In$_2$Al$_2$PAsSb$_2$ (Cm) / HISS / average volume per atom: 27.5 Å^3/atom